[r²SCAN+rVV10] tetragonal P42/nmc Hf0.5Zr0.5O2 with Er substituting 6.25% of the cation sites and charge-compensating vacancies on 1.56% of the O sites, Hf15Zr15Er2O63 SQS supercell, one configuration, matched to the polar phase's (001) plane at 0% biaxial strain, own lowest-energy orientation (remark: the tetragonal cell is distorted, and is tetragonal only on average): effective coordination number around Er = 7.5